Crystal; Space group; Method; Formation energy [eV atom⁻¹]
CuFeGaRhO₅; Cmc2₁; r2SCAN+U+rVV10; -1.32